CsKNbVN4 (F-43m), 1/1 superlattice
functional: AM05
remark: doubtful: it includes the strain energy of another functional's geometry
E_form: -0.74 eV/atom

ZrSnS2TeSe (Pm), 2/2 superlattice
functional: HSE06+D3(BJ)
remark: doubtful: it includes the strain energy of another functional's geometry
E_form: -0.94 eV/atom

Cr3Mo3Si2 (R-3), 2/2 superlattice
functional: PET-OMat-S (machine-learned potential)
V/N: 13.2 Å^3/atom

LaLuV2O8 (I-4m2), 1/1 superlattice
functional: WC
electron effective mass m*: 1.10 m_0